{"formula": "ZnMgO2", "sg": "#62", "xc": "r2SCAN+rVV10", "volume per atom [Å3/atom]": 9.5}
{"formula": "Sn5AlYCa2Sr3O18", "sg": "#11", "xc": "HSEsol", "formation energy from the elements [eV/atom]": -2.50}
{"formula": "Mo2W2Ta5B2", "sg": "#65", "xc": "r2SCAN meta-GGA", "magnetic moment [μ_B/atom]": 0.00}
{"formula": "PtRh3Y4SbTe3", "sg": "#160", "xc": "r2SCAN+rVV10", "volumetric mass density [g cm⁻³]": 8.23, "energy relative to competing phases [meV/atom]": 24, "cohesive energy (E_coh) [eV/atom]": 5.52}
{"formula": "Zn2GeSiN4", "sg": "#82", "case": "temperature: 300, carriers: electrons, doping: 19", "xc": "AMSET in r2SCAN with spin-orbit coupling", "μn at 300 K from AMSET [cm² V⁻¹ s⁻¹]": 642, "AMSET thermopower at n = 10¹⁹ cm⁻³ and T = 300 K [uV/K]": -129, "peak n-type thermoelectric power factor S²σ at 300 K from AMSET [μW/(cm K²)]": 5.4}
{"formula": "Sc2PbTe3Se", "sg": "#62", "xc": "r2SCAN meta-GGA", "volume per atom [Å3/atom]": 29.5}
{"formula": "Be2TeSe", "sg": "#115", "xc": "r2SCAN meta-GGA", "magnetic moment [μ_B/atom]": 0.00}
{"formula": "molybdenum tetraboride(10-17) surface", "sg": "#166", "xc": "r2SCAN+rVV10", "γ_surf [J m⁻²]": 2.91}